{"compound": "Au2PdBi", "space_group": "P4/mmm", "method": "DFT-PBEsol", "volume [Å³/atom]": 19}
{"compound": "Sr2PbO4-type Cd₂SnO₄", "system": "(010)-oriented surface, t_film = 10.0 Å", "method": "DFT (LDA)", "electron affinity [eV]": 5.7}